First-principles data

MgCo6GaC2 (space group #225), neutral magnesium monovacancy, 40-atom simulation cell, with respect to the elemental phases by r2SCAN meta-GGA -> formation energy E_f 2.77 eV
EuBi2O4Br (space group #123), neutral europium-on-bismuth antisite, 32-atom simulation cell, with respect to the elemental phases by HSE06 hybrid DFT (remark: doubtful: it includes the strain energy of another functional's geometry) -> formation energy E_f -4.06 eV
PbBi2SnO6 (space group #148), neutral tin-on-bismuth antisite, 40-atom simulation cell, with respect to the elemental phases by SevenNet-0 (machine-learned potential) (remark: doubtful: the cells may differ in a second way, such as a distortion that only some of them made, so their differences needn't come from the stated change) -> formation energy E_f -0.55 eV
TiMo5IrAg (space group #25), neutral silver monovacancy, 32-atom simulation cell, with respect to the elemental phases by r2SCAN+SOC (remark: doubtful: it includes the strain energy of another functional's geometry) -> formation energy E_f 1.48 eV
Sn2Ge5Si (space group Pmm2), neutral Ge vacancy (site 3 of 5), 32-atom cell, from the pure elements by HSE06 hybrid DFT (remark: doubtful: it includes the strain energy of another functional's geometry) -> formation energy E_f 2.88 eV
Ta2W2S7Te (space group #1), neutral tungsten monovacancy (6-fold site), 24-atom simulation cell, with respect to the elemental phases by r2SCAN+D3(BJ) (remark: doubtful: the cell, or its vacuum, may be too small for this result) -> formation energy E_f 4.78 eV
Bi3SbSe3Te3 (space group #8), neutral fluorine interstitial, 30-atom simulation cell, with respect to the elemental phases by r2SCAN+rVV10 -> formation energy E_f -2.11 eV
Zr4AuSnC2 (space group #187), neutral hydrogen interstitial, 32-atom simulation cell, with respect to the elemental phases by HSE06 hybrid DFT (remark: doubtful: it includes the strain energy of another functional's geometry) -> formation energy E_f 0.32 eV
GaAl3P2As2 (space group #156), neutral arsenic-on-phosphorus antisite (next to 4 Al), 32-atom simulation cell, with respect to the elemental phases by WC (remark: doubtful: it includes the strain energy of another functional's geometry) -> formation energy E_f 0.31 eV
Y2RuNiGa4 (space group #38), neutral hydrogen interstitial, 32-atom simulation cell, with respect to the elemental phases by HSE06 hybrid DFT (remark: doubtful: it includes the strain energy of another functional's geometry) -> formation energy E_f -0.37 eV
Mo2CoNi (space group I4/mmm), neutral Ni vacancy, 32-atom cell, from the pure elements by r2SCAN meta-GGA -> formation energy E_f 2.30 eV
Ag3SbSe3 (space group #148), neutral helium interstitial, 28-atom simulation cell, with respect to the elemental phases by mBEEF (remark: doubtful: it includes the strain energy of another functional's geometry) -> formation energy E_f 0.29 eV